DFT results

Calculations on the reaction Al(N(CH3)2)* + H* → Al* + HN(CH3)2* on Al/Cu-terminated θ-CuAl2(101) with harmonic transition-state theory on RPBE//rev-vdW-DF2 (remark: the saddle is only one stage's, and another may be higher; DFT didn't follow the whole path) yield a log10 of the forward rate coefficient in s⁻¹ per surface site at 200 °C, for unit coverages of the reactants of 2.2, a log10 of the forward rate coefficient in s⁻¹ per surface site at 300 °C, for unit coverages of the reactants of 4.3, a log10 of the forward rate coefficient in s⁻¹ per surface site at 400 °C, for unit coverages of the reactants of 5.8 and a log10 kb (s⁻¹ per site, unit coverages) at 300 °C of 5.3.

Calculations on vacancy-mediated migration of Pt in Si1 Ti1 (space group Pnma) (on Si's site, paired with a vacancy of Si, axes b < c < a) with RPBE on r2SCAN geometries (remark: not checked against measurements) yield a vacancy–solute binding energy, positive for attraction of 0.24 eV.